DFT results

Crystal & Space group & Case & Theory & Cell volume per atom [Å^3/atom] \\
\hline
TaNiSi & F-43m & +2% biaxial strain in the (001) plane & DFT-PBEsol & 15.0 \\
NaSrTeI & R3m & - & PET-OMAD-S (machine-learned potential) & 35.6 \\